HfZrTiSiO8 (I-4m2, no. 119)
functional: PBE
ρ_calc: 5.566 g/cc
⟨dNN⟩: 1.794 angstrom
a: 6.744 angstrom
c: 6.214 angstrom
average distance between Si and its 4 nearest neighbours: 1.650 angstrom
average distance between Ti and its 4 nearest neighbours: 1.801 angstrom

GeSiO4 (Cmmm, no. 65), Cl-on-O substitution (next to 2 Ge and 1 Si), 1 in 16
functional: r²SCAN
substitution energy: 8.1 eV

Sc3Al2N5 (R-3m), neutral Al vacancy, 40-atom cell, from the pure elements
functional: SevenNet-l3i5 (machine-learned potential)
formation energy E_f: 6.8 eV

cubic sodium bismuthide, (110) slab, 10.7 Å film
functional: PBEsol
work function φ: 3.3 eV